Computed values

formula  case  functional  remark  surface stress along the cell's 6.08 Å edge (positive if tensile) [N/m]  surface stress perpendicular to the cell's 6.08 Å edge (positive if tensile) [N/m]  magnitude of the shear surface stress along the cell's 6.08 Å edge [N/m]
free-standing (-201) nanosheet of β-Ga2O3 (C2/m) containing 6 layers of cations  indexed using lattice parameters 12.2, 3.0 and 5.8 Å, 2×1 simulation cell, 4 H2O per 45 Å² added to each of the two surfaces  r2SCAN+rVV10  not checked against measurements  0.38  0.07  0.02